Formula, Space group, Case, Method, Remark, Result
ScRuGa3, Pm-3m, "Cd substituting for Ga (14-fold site), 1 in 18", MS-PBEl, doubtful: it includes the strain energy of another functional's geometry, ΔE_sub 0.27 eV
monoclinic CoTa6C3S6, #12, -, r²SCAN, -, mean density of states in a window of roughly ±0.4 eV centred on E_F 0.275 states/eV per atom; near-E_F spin polarization -9.59 %; largest atomic spin magnetic moment 1.788 Bohr magnetons
tetragonal zirconium titanium niobium nitride (Zr2TiNbN4), #99, "(110) slab, 6.7 Å film", HSE06, doubtful, work function 2.29 eV
Ca3Al3Si2TaO14, P321, "Ge substituting for Al, 1 in 9", HSE06, -, computed largest spacing between adjacent energy levels near the Fermi level 3.877 eV; computed HOMO-LUMO energy gap ΔE_HL 1.575 eV; total spin moment per cell 1 Bohr magnetons; largest atomic spin magnetic moment 0.201 Bohr magnetons
Ca4Ir, I41/amd, "(001) surface, 8.1 Å film", HSE06, -, mean density of states in a window of roughly ±0.4 eV centred on E_F 0.551 states/eV per atom
Ca4IrO6, R-3c, "Sb substituting for Ca (8-fold site), 1 in 16", PBEsol, -, total spin moment per cell 2.994 Bohr magnetons; largest atomic spin magnetic moment 0.377 Bohr magnetons
monoclinic Au-Ag-Sn compound AuAgSn2, #11, -, PET-OMat-S (machine-learned potential), -, volume per atom 22.7 Å3/atom
trigonal rubidium potassium iodide (RbK2I3), #164, "(11-20) slab, 12.6 Å film", HSE03, doubtful: it includes the strain energy of another functional's geometry, E_surf 0.17 J/m²
hexagonal barium tantalum oxide (Ba4Ta2O9), #176, "Hf dopant on a Ta site, 1 in 4", PBEsol, -, computed largest spacing between adjacent energy levels near the Fermi level 4.126 eV; computed HOMO-LUMO energy gap ΔE_HL 0.000 eV
monoclinic tantalum tungsten rhenium sulfide (TaWReS6), #8, "2D sheet, 1 layer", rVV10, -, energy of cleavage 0.45 J/m²
tetragonal Bi2CuO4 (bismuth cuprate), #139, "In dopant on a Cu site, 1 in 5", PBEsol, -, mean density of states in a window of roughly ±0.4 eV centred on E_F 0.079 states/eV per atom
rhombohedral Al7GaAs4Sb4, #160, -, SOGGA, -, computed largest spacing between adjacent energy levels near the Fermi level 0.408 eV; computed HOMO-LUMO energy gap ΔE_HL 0.408 eV
chalcopyrite zinc tin nitride, #122, "P dopant on a N site, 1 in 16", HSE06, -, computed largest spacing between adjacent energy levels near the Fermi level 0.818 eV; computed HOMO-LUMO energy gap ΔE_HL 0.818 eV
tetragonal La-Ag-In compound La4AgIn, #123, -, HSEsol, -, mean density of states in a window of roughly ±0.2 eV centred on E_F 0.944 states/eV per atom
Cd2Sn2BiSb3, C2, -, BEEF-vdW, doubtful: it includes the strain energy of another functional's geometry, enthalpy of formation 0.01 eV/atom
triclinic iron oxide (Fe9O10), #2, "neutral O vacancy (site 4 of 5), 38-atom cell, Fe-rich", r²SCAN, not the ground state, defect formation enthalpy ΔH_f 0.71 eV
orthorhombic Mo-Ir compound MoIr2 (100), #62, 4.8 Å film, r²SCAN, -, mean nearest-neighbour distance 2.620 Å; extent of the slab's atomic coordinates along the surface normal 2.916 Å; separation of the closest pair of atoms 2.593 Å
orthorhombic hafnium zirconium titanium oxide (HfZr2TiO8), #44, "(100) slab, 10.1 Å film", SOGGA, doubtful: it includes the strain energy of another functional's geometry, E_surf 1.05 J/m²
monoclinic niobium vanadium oxide (NbVO5), #11, "(010) slab, 9.2 Å film", vdW-DF, doubtful: it includes the strain energy of another functional's geometry, E_surf 0.71 J/m²
tetragonal cadmium mercury selenide (CdHg3Se4), #121, "As dopant on a Se site, 1 in 16", HSE06, doubtful, total spin moment per cell 0.999 Bohr magnetons; largest atomic spin magnetic moment 0.191 Bohr magnetons
orthorhombic ScSrPO, #26, "neutral O vacancy, 32-atom cell", HSE06, -, computed HOMO-LUMO energy gap ΔE_HL 1.235 eV
Hf3S3Se2Te, -, "neutral S vacancy in a sheet, 36-atom cell", HSEsol, doubtful, total spin moment per cell 0.000 Bohr magnetons
orthorhombic Au2BaSiSe4 (001), #23, 4.1 Å film, TM, doubtful: it includes the strain energy of another functional's geometry, E_surf 0.41 J/m²
monoclinic Pb8S2Te5Se, #10, -, r²SCAN, doubtful, effective mass of electrons 0.15 m_0
trigonal V2CS2, #164, "2D sheet, 3 layers", LDA, -, energy of cleavage 0.28 J/m²
monoclinic hafnium zirconium tin selenide (Hf2ZrSnSe8), #10, "neutral Se vacancy (site 4 of 4), 24-atom cell", rVV10, -, mean outward NN displacement Δr around the defect 0.121 Å; maximum host-atom displacement 0.142 Å
Ti4RuIr7Al4, C2/m, close pair, HSE06, -, mean density of states in a window of roughly ±0.4 eV centred on E_F 0.220 states/eV per atom
rhombohedral Fe2O3 (iron sesquioxide), #167, "Te dopant on a Fe site, 1 in 16", mBEEF, -, mean density of states in a window of roughly ±0.4 eV centred on E_F 0.370 states/eV per atom; near-E_F spin polarization -98.31 %; total spin moment per cell 72 Bohr magnetons; largest atomic spin magnetic moment 4.143 Bohr magnetons
triclinic K2Sb2STeSe2, #1, -, HSE06, -, D_calc 3.777 g cm⁻³; mean nearest-neighbour distance 2.728 Å; lattice parameter a 6.515 Å; b-axis lattice constant 6.941 Å; unit-cell edge length c 7.290 Å; average distance between Se and its 2 nearest neighbours 2.734 Å
monoclinic gold aluminum sulfide (AuAlS2), #13, "(010) slab, 14.1 Å film", LDA, -, ionization potential 5.55 eV
trigonal SnGe2SSe2, #156, "Ga dopant on a Sn site (next to 3 S and 3 Se), 16.7% Ga", r²SCAN, -, lattice parameter a 3.921 Å; unit-cell edge length c 21.43 Å; average distance from the dopant site to its 6 nearest neighbors 2.974 Å; relative variation of the volume per atom -2.133 %
Al5P3AsSb, R3m, "(11-20) surface, 8.0 Å film", r²SCAN+rVV10, -, computed energy gap 1.16 eV